CsPbSb (P63mc, hexagonal) was studied in MGGAC, where its CBM effective mass equals 0.29 m_e.

Within r2SCAN+D3(BJ), Mg2Cl3Br (Pmm2, orthorhombic) is found to have a CBM effective mass of 0.39 m_e.